First-principles data

formula	system	theory	remark	result
AlN(0001), with three F for every four top Al atoms	surface Al atom (bonded to 3 N, and to Cl of the adsorbate; 1.7 Å below the adsorbate-free surface's top heavy atom; one of 3 alike) beside intact adsorbed SiCl4, coverage 1.00 per nm²	PBEsol ΔSCF on r²SCAN+rVV10 geometries	its lab check passed, but had no case like this; the slab has an unscreened polarization field; the slab's own field lowers the top's lines by roughly 0.55 eV against the substrate's; at best metastable, as a reacted form is lower; a bond of the surface opens	core-level Al 2p3/2 binding-energy shift (relative to the substrate's own line) 0.47 eV
bare a-Al2O3	surface Al atom (bonded to 5 O; 3.0 Å below the adsorbate-free surface's top heavy atom) beside reacted ZnEt2 (split into C2H5Zn (on O) and C2H5 (on Al)), surface concentration Γ = 0.90 nm⁻²	HSE06 ΔSCF on r²SCAN+rVV10 geometries	its lab check passed, but had no case like this; one small patch, and a learned potential made the glass; other products may be lower	core-level Al 2p3/2 binding-energy shift (relative to the substrate's own line) 0.03 eV
clean GaN(10-10)	Al atom (bonded to 2 C and Cl, and to N of the surface) of intact adsorbed AlMe2Cl, surface concentration Γ = 1.01 nm⁻²	PBEsol ΔSCF on r²SCAN+rVV10 geometries	not checked against measurements; at best metastable, as a reacted form is lower	core-level Al 2p3/2 binding-energy shift (relative to Al bonded to 2 C and Cl in gaseous AlMe2Cl) -2.55 eV
OH-terminated α-cristobalite SiO2(101) bearing 4.9 single Si–OH groups per square nanometer	Al atom (in C2H6Al; bonded to H and C, and to 2 O of the surface) of the adsorbed product of the step O-AlEt2* → O-AlHEt* + CH2=CH2 (earlier: AlEt3 monomer binds at O-H and loses Et as C2H6), surface concentration Γ = 0.61 nm⁻²	PBEsol ΔSCF on r²SCAN+rVV10 geometries	not checked against measurements; the product may have lower forms	core-level Al 2p3/2 binding-energy shift (relative to Al bonded to 3 C in gaseous AlEt3) 0.20 eV
a-HfO2 with OH coverage of 6.7 nm⁻²	Al atom (in C6H19AlN3; bonded to 3 N, and to O of the surface) of reacted Al(NMe2)3 (turned into C6H19AlN3 (with H from the slab, on Hf and O)), surface concentration Γ = 0.84 nm⁻²	r²SCAN ΔSCF on r²SCAN+rVV10 geometries	not checked against measurements; one small patch, and a learned potential made the glass; other products may be lower	core-level Al 2p3/2 binding-energy shift (relative to Al bonded to 3 N in gaseous Al(NMe2)3) 0.05 eV; initial-state part of the Al 2p3/2 shift (relative to Al bonded to 3 N in gaseous Al(NMe2)3) 0.87 eV; final-state (screening) part of the Al 2p3/2 shift (relative to Al bonded to 3 N in gaseous Al(NMe2)3) -0.82 eV
hydroxylated wurtzite ZnO(0001) with a bridging OH density of 5.6 × 10¹⁴ cm⁻²	Al atom (bonded to 3 Cl, and to 2 O of the surface) of intact adsorbed AlCl3, surface concentration Γ = 0.92 nm⁻²	HSE06 ΔSCF on r²SCAN+rVV10 geometries	not checked against measurements; the slab has an unscreened polarization field; partly dissociated, with a bond stretched by over 18%; at best metastable, as a reacted form is lower; a bond of the surface opens	core-level Al 2p3/2 binding-energy shift (relative to Al bonded to 3 Cl in gaseous AlCl3) -4.80 eV
clean (111) surface of copper	Al atom (bonded to 3 H and N, and to 3 Cu of the surface) of intact adsorbed AlH3(NMe3), surface concentration Γ = 1.14 nm⁻²	PBEsol ΔSCF on r²SCAN+rVV10 geometries	not checked against measurements; at best metastable, as a reacted form is lower	core-level Al 2p3/2 binding-energy shift (relative to Al bonded to 3 H and N in gaseous AlH3(NMe3), after adding the adsorbate-free surface's work function) -0.30 eV
clean InP(110)	Al atom (in C2H6Al; bonded to 2 C, and to 2 P of the surface) of the adsorbed product of the step AlMe3 → AlMe2* + Me*, surface concentration Γ = 0.68 nm⁻²	PBEsol ΔSCF on r²SCAN+rVV10 geometries	not checked against measurements; the product may have lower forms	core-level Al 2p3/2 binding-energy shift (relative to Al bonded to 3 C in gaseous AlMe3) -1.44 eV
hydroxyl-covered hexagonal La2O3(0001) bearing 10.0 OH groups per square nanometer	Al atom (in AlCl; bonded to Cl, and to 3 O of the surface) of the adsorbed product of the step O-H* + O-AlMeCl* → (O)2AlCl* + CH4 (earlier: AlMe2Cl monomer binds at O-H and loses Me as CH4), surface concentration Γ = 0.83 nm⁻²	HSE06 ΔSCF on r²SCAN+rVV10 geometries	not checked against measurements; one of several forms of this termination; the surface is metastable, as it has a lower form; the product may have lower forms; a little less sure, as it converged slowly	core-level Al 2p3/2 binding-energy shift (relative to Al bonded to 2 C and Cl in gaseous AlMe2Cl) -3.82 eV
Si(100)(2×1) with 0.5 ML OH and 0.5 ML H paired on each dimer, with OH confined to one side of the row	Al atom (bonded to 3 N, and to O of the surface) of intact adsorbed Al(NMe2)3, surface concentration Γ = 0.85 nm⁻²	r²SCAN ΔSCF on r²SCAN+rVV10 geometries	not checked against measurements; the surface is metastable, as it has a lower form; at best metastable, as a reacted form is lower	core-level Al 2p3/2 binding-energy shift (relative to Al bonded to 3 N in gaseous Al(NMe2)3) -1.19 eV; initial-state part of the Al 2p3/2 shift (relative to Al bonded to 3 N in gaseous Al(NMe2)3) -0.09 eV; final-state (screening) part of the Al 2p3/2 shift (relative to Al bonded to 3 N in gaseous Al(NMe2)3) -1.10 eV
clean RuAl(110)	surface Al atom (bonded to 6 Ru and 3 Al, and to 2 C of the adsorbate; 0.2 Å below the adsorbate-free surface's top heavy atom) beside intact adsorbed RuCp2, surface concentration Γ = 1.00 nm⁻²	RPBE ΔSCF on r²SCAN+rVV10 geometries	its lab check passed, but had no case like this; partly dissociated, with a bond stretched by over 18%; at best metastable, as a reacted form is lower	core-level Al 2p3/2 binding-energy shift (relative to the substrate's own line) 0.36 eV
bare β-Ga2O3(010)	Al atom (in C2H6Al; bonded to 2 C, and to 2 O of the surface) of reacted AlMe3 (split into C2H6Al (on Ga and O) and CH3 (on Ga)), coverage 0.73 per nm²	PBEsol ΔSCF on r²SCAN+rVV10 geometries	not checked against measurements; the surface is metastable, as it has a lower form; other products may be lower	core-level Al 2p3/2 binding-energy shift (relative to Al bonded to 3 C in gaseous AlMe3) 0.62 eV